Computed values

Crystal & Space group & Case & Functional & Remark & Result \\
\hline
hydroxylated α-Al2O3(0001) slab carrying 15.3 bridging OH groups per square nanometer of surface & - & Mo atom (in a molecule with no bond to the surface; bonded to 4 N) of intact adsorbed Mo(NtBu)2(NMe2)2, surface coverage 0.73 nm⁻² & HSE06 ΔSCF on r2SCAN+rVV10 geometries & its lab check passed, but had no case like this; its calibration, in a metal, may not carry over; less sure for a transition metal in a compound & Mo 3d5/2 core ionization energy (relative to the vacuum level of the surface with no adsorbate, calibrated using one experimental peak) 235.16 eV \\
Al(acac)I2* → Al(acac)I* + I* on the Al/Ir-terminated IrAl(110) surface & - & acac: acetylacetonate & rev-vdW-DF2 & this method missed its lab check & intrinsic activation energy of the surface step, from the adsorbed reactant 0.09 eV; E_TS relative to the gas-phase reactant -2.37 eV \\
α-cristobalite SiO2(101) with 4.9 Q³ silanols/nm² & - & V atom (in Cl3HOV; bonded to O and 3 Cl, and to O of the surface) of the adsorbed product of the step O-H* + VOCl3 → O-VCl3(OH)*, surface coverage 0.61 nm⁻² & r2SCAN on r2SCAN+rVV10 geometries & the product may have lower forms & atoms-in-molecules (AIM) charge on V in the ground state 2.13 e \\
NbP & I41md & free-standing 1.75 nm thick (112) film, 16 atomic layers, unlike faces with the top one Nb-terminated & PBEsol on rescaled r2SCAN geometries & functionals differ widely on its moments & maximum magnetic moment per atomic site 0.00 μ_B \\